Formula & Space group & Theory & G [GPa] & Young's modulus [GPa] \\
\hline
Y3RhO & Pnma & r²SCAN & 36 & 96 \\
HfVO3 & Pna2_1 & r²SCAN+U & 82 & 212 \\
NbMn2Co4Al & P4/mmm & r²SCAN & 109 & 273 \\
AlS & P-3m1 & r²SCAN & 14 & 36 \\
MgV3O7 & Pmmn & r²SCAN+U & 25 & 69 \\
KSnS2Cl & Pnma & r²SCAN & 17 & 42 \\
SrWMoO7 & P2_1/c & r²SCAN & 18 & 45 \\
LiPtRhO4 & Imma & r²SCAN & 55 & 144 \\
LiCu2O3 & I-4m2 & r²SCAN & 21 & 59 \\
CuVF4 & P2_1/c & r²SCAN & 24 & 63 \\
Be3P2Se2 & I41/amd & r²SCAN+rVV10 & 64 & 154 \\
Ni2Pt & Immm & r²SCAN & 92 & 243 \\
W4Cu2Ga7Al2Ge & P-42m & r²SCAN & 99 & 250 \\
ordered Ga0.5Al0.5P & Pmc2_1 & r²SCAN & 53 & 133 \\
CaMgFe3Si3N8 & P-4 & r²SCAN & 75 & 198 \\
baddeleyite-type NbON & P2_1/c & r²SCAN+rVV10 & 126 & 328 \\
Sc2SnTe3Se & R3m & r²SCAN & 14 & 35 \\
CdGe6Te7 & R3 & r²SCAN+rVV10 & 18 & 46 \\
La2NiTiO6 & P2_1/m & r²SCAN+U & 82 & 210 \\
La6Cu7ScO14 & R-3 & r²SCAN & 29 & 79 \\
Gd3ScO & Pm-3m & r²SCAN & 35 & 89 \\
Zn3Al & R-3m & r²SCAN & 29 & 79 \\
Pt2ZrO4 & I4_1/a & r²SCAN & 63 & 174 \\
BeS & P4_2/mnm & r²SCAN+rVV10 & 48 & 122 \\